{"compound": "LaHI₂", "space_group": "Cmcm, #63", "method": "r²SCAN+D3(BJ)", "volume [A^3/atom]": 30.1}